First-principles data

[a mean-field microkinetic model on rev-vdW-DF2 (worse than guessing on published processes)] thermal atomic layer deposition of TiSi₂ on the Si-terminated (111) surface of C54-TiSi₂ by sequential exposure to TiCl₄, Si₂Cl₆ and H₂, doses: 10 Pa for 2 s then 100 Pa for 10 s then 100 Pa for 10 s, with 5 s purges (remark: this model missed its lab check; saturation is unsure, as dense layers rebuild the surface; no growth of TiSi2; that may be false, as this functional puts deposition too far uphill): net Si growth per cycle (200 °C) = 0.00 atoms/nm², net Ti growth per cycle (200 °C) = 0.00 atoms/nm², net Si growth per cycle (300 °C) = 0.00 atoms/nm², net Ti growth per cycle (300 °C) = 0.00 atoms/nm², net Si growth per cycle (400 °C) = -0.29 atoms/nm², net Ti growth per cycle (400 °C) = -0.14 atoms/nm²
[a mean-field microkinetic model on RPBE//rev-vdW-DF2 (worse than guessing on published processes)] thermal ALD recipe for TaSi₂ on silicon-terminated TaSi₂(101̄2) with Ta(N(CH₃)₂)5 dosed before SiH₃CH₃, doses: 10 Pa for 2 s then 100 Pa for 10 s, with 5 s purges (remark: this model missed its lab check; the model has no sink for the precursor's carbon, so any that stays limits growth; saturation is unsure, as dense layers rebuild the surface; no growth of TaSi2, with solid TaC favoured; that may be false, as this functional puts deposition too far uphill; not yet steady): net Si growth per cycle (200 °C) = 0.0076 atoms/nm², net Ta growth per cycle (200 °C) = 0.00 atoms/nm²
[a mean-field microkinetic model on optB88-vdW//rev-vdW-DF2 (worse than guessing on published processes)] thermal-mode ALD of WSi₂, step 1 WCl₆, step 2 SiH₃Cl, on the Si-terminated tetragonal WSi₂(112) growth surface, doses: 10 Pa for 2 s then 100 Pa for 10 s, with 5 s purges (remark: this model missed its lab check; some by-products' volatility is assumed; saturation is unsure, as dense layers rebuild the surface; no growth of WSi2, with solid WCl4 favoured; that may be false, as this functional puts deposition too far uphill; not yet steady): net Si growth per cycle (100 °C) = 0.00 atoms/nm², net W growth per cycle (100 °C) = 0.00 atoms/nm²